DFT results

Sb4Te2S in R-3m; r2SCAN+D3(BJ); cell parameter a: 4.192 Å; unit-cell parameter c: 41.86 Å
Ni7Al3 in C2/m, (010) surface, 5.4 Å film; optPBE-vdW (remark: doubtful: it includes the strain energy of another functional's geometry); surface energy: 2.06 J m-2